Calculated properties

hybrid DFT (HSE06) predicts that Sc4CSeS2 [P-1] has a V/N of 17.0 Å³ per atom.

DFT-LDA gives CoNi12Au3 [P4/mmm] a near-Fermi-level density of states (DOS, window half-width ≈ 0.4 eV) of 1.587 states/eV per atom, a spin polarization P close to the Fermi level of -53.00 % and a maximum local spin moment of 1.734 μ_B.

PBEsol+DMFT predicts that Mn2PtIn [F-43m] (on the lattice of Mn2CoIn) has a maximum long-time d-shell magnetic moment in the paramagnetic phase of 3.280 μ_B and a largest instantaneous d-shell magnetic moment of 3.489 μ_B.

LAK predicts that ilmenite-type zinc metasilicate (+2% biaxial strain in the (10-10) plane) has a calculated minimum direct band gap of 4.688 eV.

DFT-LDA predicts that MgCu2Ga [I-4m2] has a V/N of 13.5 Å³ per atom.

MACE-MPA-0 (machine-learned potential) gives VCrP [P-62m] a formation energy of -0.70 eV atom⁻¹.

DFT (r2SCAN) predicts that AuVS2 [R-3m] (at 15 GPa) has a calculated electronic band gap of 0.00 eV.

PET-OMat-S (machine-learned potential) gives AgCu2Sn4 [R-3m] a lowest optical-branch frequency at the BZ center (negative for an imaginary mode) of 47.84 cm-1.

r²SCAN-L predicts that ScMo2AlIn3 [Cm] (remark: doubtful: it includes the strain energy of another functional's geometry) has an energy relative to the Fmm2 ordering of 1.092 meV atom⁻¹.

MACE-MPA-0 (machine-learned potential) gives ordered Ta0.875Nb0.125 [Pmmm] an isotropic shear modulus μ (Hill approximation) of 32.08 GPa, a Hill Young's modulus E_H of 91.26 GPa, a Voigt-Reuss-Hill Poisson ratio ν_VRH of 0.422, a polycrystalline P-wave velocity of 3.933 km/s, a transverse elastic wave velocity in the polycrystal of 1.442 km/s and an elastic-constant Debye temperature T_D of 185.0 K.

MEAM (force field) gives MnFeCo3Ni3 [Cccm] (-2% biaxial strain in the (001) plane) an energy relative to the unstrained structure of 7.352 meV atom⁻¹ and an average in-plane normal stress (+ tensile, − compressive) of -5.376 GPa.

DFT-LDA predicts that Ag3Cu5 [P2/m] (+3% biaxial strain in the (001) plane, other dimensions held) (remark: doubtful: the k-mesh, or the interpolation on it, may be too coarse) has a near-Fermi-level density of states (DOS, window half-width ≈ 0.2 eV) of 0.311 states/eV per atom.

DFT (r2SCAN) predicts that Ca2LaInS4 [Cmmm] has an energy relative to the P2/m ordering of -11.83 meV atom⁻¹.

DFT-LDA gives Ta5WMn4 [P4/mmm] a near-Fermi-level density of states (DOS, window half-width ≈ 0.2 eV) of 0.523 states/eV per atom.

DFT (r2SCAN) gives NbCu2Al [P4/mmm] a V/N of 13.8 Å³ per atom.

HSE06+D3(BJ) predicts that PdTeSe [P-3m1] has a V/N of 20.7 Å³ per atom.

hybrid DFT (HSE06) predicts that Sc5PdZn4 [P4/mmm] has a near-Fermi-level density of states (DOS, window half-width ≈ 0.2 eV) of 0.558 states/eV per atom.

DFT (PBEsol) gives PbLaFeSnO6 [Pc] (remark: not the ground state; without LO-TO splitting) a highest optical phonon frequency at Γ of 642 cm-1.

DFT (r2SCAN) gives Ag2GeS3 [Imm2] a near-Fermi-level density of states (DOS, window half-width ≈ 0.4 eV) of 0.098 states/eV per atom.

hybrid DFT (HSE06) gives NaLi2YP2 [P-3m1] a calculated minimum direct band gap of 2.088 eV and a hole eff. mass (directional harmonic avg.) of 0.314 m_e.

MACE-MPA-0 (machine-learned potential) gives Mn2BiSb3 [Fmm2] (remark: without LO-TO splitting) a highest optical phonon frequency at Γ of 132 cm-1.

DFT (r2SCAN) gives Ti2Pt3Rh3 [R-3m] (on the lattice of Ti2Zn3Rh3) a calculated electronic band gap of 0.00 eV.

DFT (r2SCAN) gives SrNiPdInSi [Pma2] a formation energy of -0.60 eV atom⁻¹.

DFT (PBEsol) predicts that LuNiSi [I4_1md] has a C33 of 213.8 GPa, a C44 of 53.58 GPa, a Voigt-Reuss-Hill Poisson ratio ν_VRH of 0.319, a polycrystalline P-wave velocity of 4.722 km/s, a transverse elastic wave velocity in the polycrystal of 2.433 km/s and an elastic-constant Debye temperature T_D of 317.1 K.